| compound | symmetry | system | functional | remark | result |
|---|---|---|---|---|---|
| Co4 Hf3 V1 | P4/mmm | -1% biaxial strain in the (001) plane | PBEsol+DMFT | - | largest lasting moment of a d shell in the paramagnet 0.531 μB; largest instantaneous moment of a d shell 1.980 μB; mass enhancement of the quasiparticles 1.727 |
| Al1 Cu2 Ga4 In1 La2 | Pmm2 | - | mBEEF | - | density of states within about 0.2 eV of the Fermi level 0.274 states/eV per atom |
| Ag1 Al2 Cu2 Ni3 | Pmmm | - | r²SCAN | - | density of states within about 0.2 eV of the Fermi level 0.341 states/eV per atom; shear modulus (Hill average) 72.20 GPa; Young's modulus (Hill average) 189.4 GPa; Poisson's ratio (Hill average) 0.312; longitudinal speed of sound in a polycrystal 5.765 km/s; transverse speed of sound in a polycrystal 3.014 km/s |
| Hf3 Ru4 Zr1 | Pmmm | - | PBEsol | - | volume 16.6 Å³/atom |
| Al5 Cu4 Rh1 | C2/m | +4.5% biaxial strain in the (010) plane, other dimensions held | HSE06 | - | density of states within about 0.2 eV of the Fermi level 0.250 states/eV per atom; energy relative to the unstrained cell 46.49 meV/atom; mean in-plane stress, positive in tension 10.23 GPa |
| C4 Hf3 O2 S2 Ti5 | Pm | - | MACE-MPA-0 (machine-learned potential) | - | lowest optical phonon at the zone centre (negative if imaginary) 67.57 cm⁻¹ |
| Cr3 Zn1 | Cmmm | - | SevenNet-0 (machine-learned potential) | - | shear modulus (Hill average) 37.46 GPa; Young's modulus (Hill average) 105.5 GPa; Poisson's ratio (Hill average) 0.408; longitudinal speed of sound in a polycrystal 5.657 km/s; transverse speed of sound in a polycrystal 2.225 km/s; elastic Debye temperature 326.6 K |
| Mg5Zr3 | I4/mmm | - | HSE06 | - | density of states within about 0.2 eV of the Fermi level 0.793 states/eV per atom |
| Cd2ZnHgTe4 | Pmm2 | - | PBEsol | - | volume 32.5 Å³/atom |
| chalcopyrite MgSiAs2 | I-42d | - | PBEsol+D3(BJ) | - | median energy of the optical transitions 3.974 eV |
| InGaAs2 | P4/mmm | - | PET-OMat-S (machine-learned potential) | - | volume 21.8 Å³/atom |
| Cu1 Ga1 Pt1 Zn1 | F-43m | - | RPA@r2SCAN | - | formation energy -0.40 eV/atom |
| P4 Sr3 Zn2 | C2/m | - | LDA | without LO-TO splitting | highest zone-center phonon frequency 420 cm-1 |
| Hg3 Mg1 Se4 | Pc | -1% uniaxial strain along [001] | r²SCAN | - | lattice constant a 7.487 Å; lattice constant b 8.704 Å; lattice constant c 7.443 Å; density 6.818 g/cm³; mean distance to the nearest neighbour 2.625 Å; shortest distance from Hg to its first shell of neighbours 2.667 Å |
| As1 B2 In2 N3 | Imm2 | - | HSE06 | - | theoretical smallest direct gap 0.741 eV |
| Ru6 Ti5 W1 | Cmmm | on the lattice of WRu6Al5 | HSE06 | - | theoretical band gap 0.00 eV |